Calculated properties

1. freestanding (-111)-oriented monoclinic HfO2 (P21/c) thin film with a thickness of 3 cation layers, 4 H2O adsorbed on each surface per 44 Å² cell: one-shot HSE06 on r2SCAN+rVV10 orbitals and geometries (remark: not checked against measurements; some molecules are loosely bound and turn easily; sensitive to the arrangement of H; the k-mesh can miss a band edge) χ (bulk CBM, two-surface average) 0.47 eV
2. substitutional Zn at the Ni site 4.3 Å below the Al-terminated NiAl(100) surface: RPBE on rescaled rev-vdW-DF2 geometries (remark: the same calculation in rev-vdW-DF2 missed its lab check on pure metals; the clean slab may be magnetic) substitution energy of Zn for Ni relative to solid Zn and ferromagnetic bulk Ni 1.55 eV
3. HfC in Fm-3m, Si migration by the vacancy mechanism, on Hf's site, paired with a vacancy of Hf, rich limits set by the pure elements or spontaneous vacancies, ignoring other compounds: optB86b-vdW on r2SCAN geometries (remark: the same calculation in r2SCAN missed its lab check; a lower path may be missing; diffusion in real samples may be far faster) Hf-rich activation energy for diffusion via equilibrium vacancies 10.55 eV, C-rich activation energy for diffusion via equilibrium vacancies 9.13 eV
4. an O vacancy with added H near the interface of SiO2 on the polar faces of 4H-SiC, 3.1 Å into the amorphous SiO2 from interface 1, the Si face, (0001), of 4H-SiC against SiO2: r²SCAN (remark: one site in one model; one charge is only metastable; its rebonding leaves an atom further out short of a bond; the same calculation in HSE06 missed its lab check) thermodynamic charge-state transition energy (0/-1) measured from the valence band top of 4H-SiC 2.77 eV
5. cubic BN in F-43m, cubic, Co interstitial migration, path: the lowest for long-range travel, charge +1: r²SCAN (remark: a rival form or path lies close; not checked against measurements) ΔP_min, lowest principal value of the transition-state elastic dipole tensor less the orientational average of the ground-state one (P > 0 for expansion) -16.4 eV, second-largest eigenvalue of the migration dipole tensor P_sad − ⟨Pgs⟩, ground state averaged over its orientations, positive sign for dilation 8.2 eV, highest principal value of the activation elastic dipole tensor (saddle point minus orientation-averaged ground state, positive for expansion) 18.8 eV
6. Si–H oxidation in SiH(SiH3)2–H (Si model cluster) by HO2⁻(aq), 1 M etchant, +6 explicit H2O, multi-step oxidation: PBE0-D3(BJ)/SMD//B3LYP-D4 (remark: this method missed its lab check) Gibbs free energy of association of the separated reactants into the reactant complex at 25 °C 23.8 kJ/mol, Gibbs free energy of the first transition state (Si-O bond formation) relative to the separated reactants at 25 °C 47.5 kJ/mol, ΔG(INT) vs. separated reactants (adduct, 25 °C) 33.6 kJ/mol, ΔG‡ of TS2 measured from the separated reactants at 25 °C (H–O formation with Si–H and O–O scission) 77.4 kJ/mol, relative free energy of the product complex (PC) at 25 °C, with the sum of the isolated reactants set to zero -402.4 kJ/mol
7. shorted metal-ferroelectric-metal structure of Pca2_1 ZrO2(001) with Ti-terminated TiC(111) as top and bottom electrodes, d = 8 cation planes, B1-phase TiC strained to be commensurate with the film, one domain, abrupt junctions, P referred to the cubic fluorite parent phase: r2SCAN+rVV10 (remark: this method missed its lab check; includes any change in the interface's bonding) switching-induced shift of the electron injection barrier (P away from minus toward the electrode) 0.13 eV, effective screening length 0.011 Å
8. adsorbed Si3H8 on the Si-terminated (111) surface of C54-phase TiSi2 at a CH3 precoverage of 10.3 nm⁻², 1.36 nm² of surface per periodic cell: optB88-vdW//rev-vdW-DF2 (remark: the same calculation in rev-vdW-DF2 missed its lab check on clean surfaces; the surface itself rearranges; it may split as it lands; the layer has a lower arrangement that the search missed; may include a further rebuilding of the surface) adsorption energy E_ads (negative = bound) -0.62 eV